Simulation summary

According to HSE06, chlorine replacing arsenic in zinc blende GaAs (charge +1, spin 1/2, about C3v symmetry, nucleus: As with 4 Ga at 2.44 to 2.45 Å, 10.19 Å from the atom with the most spin, mean of 3 alike) (remark: this charge is never the stable one) has a quadrupole coupling constant e²qQ/h of ⁷⁵As of -4.04 MHz, an asymmetry parameter η of 0.34 and a local spin population from Voronoi analysis of 0.002 electrons.